DFT results

compound  space group  method  result
In₂TiF₆  P3̄m1  r2SCAN with spin–orbit coupling  valence-band spin splitting 0.00 meV; spin-splitting parameter α of the valence band 0.00 eV Å; conduction-electron spin splitting 0.00 meV; CB spin-splitting coefficient α 0.00 eV Å
C₁₁H₉F₃N₂O₃  P1̄  r2SCAN with spin–orbit coupling  valence-band spin splitting 0.00 meV; spin-splitting parameter α of the valence band 0.00 eV Å; conduction-electron spin splitting 0.00 meV; CB spin-splitting coefficient α 0.00 eV Å
C₁₂H₁₃BrO₃  P2₁  r2SCAN with spin–orbit coupling  valence-band spin splitting 10 meV; spin-splitting parameter α of the valence band 0.13 eV Å; conduction-electron spin splitting 1 meV
Cu₂O₃  Fdd2  r2SCAN with spin–orbit coupling  valence-band spin splitting 1 meV; conduction-electron spin splitting 13 meV
KLiY₂Se₄  Cmcm  r2SCAN with spin–orbit coupling  valence-band spin splitting 0.00 meV; spin-splitting parameter α of the valence band 0.00 eV Å; conduction-electron spin splitting 0.00 meV; CB spin-splitting coefficient α 0.00 eV Å
CsBe₂ScF₈  R3̄  r2SCAN with spin–orbit coupling  valence-band spin splitting 0.00 meV; spin-splitting parameter α of the valence band 0.00 eV Å; conduction-electron spin splitting 0.00 meV; CB spin-splitting coefficient α 0.00 eV Å
Ba2HgSbP  P21/m  r2SCAN with spin–orbit coupling  valence-band spin splitting 0.00 meV; spin-splitting parameter α of the valence band 0.00 eV Å; conduction-electron spin splitting 0.00 meV; CB spin-splitting coefficient α 0.00 eV Å
Rb₃P₂Cl₉  P3̄m1  r2SCAN with spin–orbit coupling  valence-band spin splitting 0.00 meV; spin-splitting parameter α of the valence band 0.00 eV Å; conduction-electron spin splitting 0.00 meV; CB spin-splitting coefficient α 0.00 eV Å